Zr in place of Co at the interface of CoSi2(001) on Si(001), with half a plane of Co, 1.69×10¹⁴ per cm²
functional: HSE06
remark: another sort of site lies lower; the contact is strongly strained; a lone dopant may differ; an idealized interface; the same calculation in r2SCAN failed its lab check
energy relative to the main interface site (in place of Co, in the interface): 0.00 eV
energy relative to the main interface site (as an interstitial, in the interface): -0.68 eV
energy relative to the main interface site (in place of Co, in the interior of CoSi2): 2.05 eV

Se_Si at the B-type NiSi$_2$/Si(111) interface, 1.95×10¹⁴/cm²
functional: r²SCAN
remark: an idealized interface; this method failed its lab check
energy relative to the main interface site (in place of Si, in the interior of Si): 1.01 eV
energy relative to the main interface site (in place of Si, in the sixth atomic layer of Si): 0.93 eV
energy relative to the main interface site (in place of Si, in the third atomic layer of Si): 0.61 eV
energy relative to the main interface site (in place of Si, in the second atomic layer of Si): 0.58 eV
energy relative to the main interface site (in place of Si, in the first atomic layer of Si): 0.39 eV
energy relative to the main interface site (in place of Si, in the first atomic layer of NiSi2): 0.00 eV

Na as an interstitial at the interface of Ge on Si(110), 1.59×10¹⁴ per cm²
functional: r²SCAN
energy relative to the main interface site (as an interstitial, in the interior of Si): 0.36 eV
energy relative to the main interface site (as an interstitial, in the interface): 0.00 eV
energy relative to the main interface site (as an interstitial, in the interior of Ge): -0.01 eV

Y$_3$Si$_5$(0001)/Si(111) interface with Al substituted for Si, 1.3×10¹⁴/cm²
functional: r²SCAN
remark: an idealized interface; this method failed its lab check
energy relative to the main interface site (in place of Si, in the interior of Si): 0.91 eV
energy relative to the main interface site (in place of Si, in the sixth atomic layer of Si): 0.74 eV
energy relative to the main interface site (in place of Si, in the third atomic layer of Si): 0.44 eV
energy relative to the main interface site (in place of Si, in the second atomic layer of Si): 0.00 eV
energy relative to the main interface site (in place of Si, in the first atomic layer of Si): 0.42 eV
energy relative to the main interface site (in place of Si, in the second atomic layer of Y3Si5): 0.11 eV

MoSi$_2$(110)/Si(111) interface with Te substituted for Si, 1.95×10¹⁴/cm²
functional: r²SCAN
remark: the contact is strongly strained; a lone dopant may differ; an idealized interface; this method failed its lab check
energy relative to the main interface site (in place of Si, in the interior of Si): 1.73 eV
energy relative to the main interface site (in place of Si, in the sixth atomic layer of Si): 1.69 eV
energy relative to the main interface site (in place of Si, in the third atomic layer of Si): 1.74 eV
energy relative to the main interface site (in place of Si, in the first atomic layer of Si): 0.87 eV
energy relative to the main interface site (in place of Si, in the first atomic layer of MoSi2): 0.00 eV
energy relative to the main interface site (in place of Si, in the interface): 0.05 eV

Ga substituting for Ge or Si at the Si$_{0.5}$Ge$_{0.5}$/Si(111) heterointerface, 1.95×10¹⁴/cm²
functional: HSE06
remark: the alloy is an ordered stand-in
energy relative to the main interface site (in place of Si, in the interior of Si): 0.31 eV
energy relative to the main interface site (in place of Si, in the second atomic layer of Si0.5Ge0.5): 0.00 eV
energy relative to the main interface site (in place of Si, in the interior of Si0.5Ge0.5): -0.03 eV

B in place of Si at the interface of SiO2 on Si(111), abrupt model, 1.95×10¹⁴ per cm²
functional: r²SCAN
remark: energies inside the insulator are largely the cost of charging the slab; an idealized interface; this method failed its lab check
energy relative to the main interface site (in place of Si, in the interior of SiO2): 3.16 eV

NiSi$_{0.5}$Ge$_{0.5}$(10$\bar{1}$)/Si$_{0.5}$Ge$_{0.5}$(111) interface with Se substituted for Ge or Si, 1.88×10¹⁴/cm²
functional: HSE06
remark: an idealized interface; the same calculation in r2SCAN failed its lab check
energy relative to the main interface site (in place of Ge, in the interior of Si0.5Ge0.5): 2.69 eV
energy relative to the main interface site (in place of Ge, in the third atomic layer of Si0.5Ge0.5): 1.95 eV
energy relative to the main interface site (in place of Ge, in the first atomic layer of NiSi0.5Ge0.5): 0.00 eV
energy relative to the main interface site (in place of Ge, in the interior of NiSi0.5Ge0.5): 1.75 eV

B replacing Al or Ga at the interface of AlAs grown on GaAs(001), 1.56×10¹⁴/cm²
functional: r²SCAN
energy relative to the main interface site (in place of Ga, in the interior of GaAs): 0.00 eV
energy relative to the main interface site (in place of Ga, in the eighth atomic layer of GaAs): 0.00 eV
energy relative to the main interface site (in place of Ga, in the fourth atomic layer of GaAs): 0.00 eV
energy relative to the main interface site (in place of Ga, in the second atomic layer of GaAs): 0.05 eV
energy relative to the main interface site (in place of Al, in the first atomic layer of AlAs): 0.09 eV
energy relative to the main interface site (in place of Al, in the interior of AlAs): 0.18 eV

O as an interstitial at the interface of NiSi2(111) on Si(111), type A, 1.95×10¹⁴ per cm²
functional: r²SCAN
remark: an idealized interface; this method failed its lab check
energy relative to the main interface site (as an interstitial, in the interior of Si): -0.07 eV
energy relative to the main interface site (as an interstitial, in the interface): 0.00 eV
energy relative to the main interface site (as an interstitial, in the interior of NiSi2): 1.45 eV

antimony occupying the silicon site at the interface of GaP grown on (001)-oriented silicon, 1.69×10¹⁴/cm²
functional: HSE06
energy relative to the main interface site (in place of Si, in the interior of Si): -0.02 eV
energy relative to the main interface site (in place of Si, in the third atomic layer of Si): 0.04 eV
energy relative to the main interface site (in place of Si, in the second atomic layer of Si): 0.00 eV

N substituting for Ge or Si at the CoSi$_2$(001)/Si$_{0.5}$Ge$_{0.5}$(001) interface, 1.62×10¹⁴/cm²
functional: r²SCAN
remark: another sort of site lies lower; the contact is strongly strained; an idealized interface; this method failed its lab check
energy relative to the main interface site (in place of Si, in the first atomic layer of CoSi2): 0.00 eV
energy relative to the main interface site (in place of Co, in the interior of CoSi2): 1.65 eV
energy relative to the main interface site (as an interstitial, in the interior of CoSi2): 1.61 eV
energy relative to the main interface site (in place of Si, in the interior of CoSi2): 4.19 eV

Te in place of Ge or Si at the interface of SiO2 on Si0.75Ge0.25(001), 1.66×10¹⁴ per cm²
functional: HSE06
remark: another sort of site lies lower; energies inside the oxide are probably several eV too high; a lone dopant may differ; an idealized interface; this method failed its lab check
energy relative to the main interface site (in place of Si, in the interior of Si0.75Ge0.25): 0.52 eV
energy relative to the main interface site (in place of Si, in the third atomic layer of Si0.75Ge0.25): 0.14 eV
energy relative to the main interface site (in place of Ge, in the third atomic layer of Si0.75Ge0.25): 0.00 eV
energy relative to the main interface site (in place of O, in the interface): -0.81 eV
energy relative to the main interface site (in place of Si, in the interior of SiO2): 5.48 eV

phosphorus occupying the germanium site at the interface of GeO$_2$ grown on (111)-oriented germanium, 1.79×10¹⁴/cm²
functional: r²SCAN
remark: energies inside the insulator are largely the cost of charging the slab; an idealized interface; this method failed its lab check
energy relative to the main interface site (in place of Ge, in the interior of Ge): 1.25 eV
energy relative to the main interface site (in place of Ge, in the sixth atomic layer of Ge): 1.25 eV
energy relative to the main interface site (in place of Ge, in the third atomic layer of Ge): 1.12 eV
energy relative to the main interface site (in place of Ge, in the first atomic layer of Ge): 1.26 eV
energy relative to the main interface site (in place of Ge, in the interface): 0.00 eV
energy relative to the main interface site (in place of Ge, in the interior of GeO2): 0.33 eV

boron occupying germanium or silicon sites at the interface of silicon grown on (001)-oriented Si$_{0.75}$Ge$_{0.25}$, 1.66×10¹⁴/cm²
functional: r²SCAN
remark: the alloy is an ordered stand-in
energy relative to the main interface site (in place of Si, in the interior of Si0.75Ge0.25): 0.01 eV
energy relative to the main interface site (in place of Ge, in the interior of Si0.75Ge0.25): 0.01 eV
energy relative to the main interface site (in place of Ge, in the sixth atomic layer of Si0.75Ge0.25): 0.02 eV
energy relative to the main interface site (in place of Si, in the third atomic layer of Si0.75Ge0.25): 0.00 eV
energy relative to the main interface site (in place of Si, in the second atomic layer of Si0.75Ge0.25): 0.01 eV
energy relative to the main interface site (in place of Si, in the first atomic layer of Si0.75Ge0.25): 0.06 eV

IrSi(001)/Si(111) interface with Al substituted for Si, 1.3×10¹⁴/cm²
functional: HSE06
remark: another sort of site lies lower; the contact is strongly strained; an idealized interface; the same calculation in r2SCAN failed its lab check
energy relative to the main interface site (in place of Si, in the interior of Si): 1.60 eV
energy relative to the main interface site (in place of Si, in the third atomic layer of Si): 1.42 eV
energy relative to the main interface site (in place of Ir, in the third atomic layer of IrSi): -0.34 eV
energy relative to the main interface site (in place of Si, in the fourth atomic layer of IrSi): 0.00 eV
energy relative to the main interface site (in place of Si, in the interior of IrSi): 0.43 eV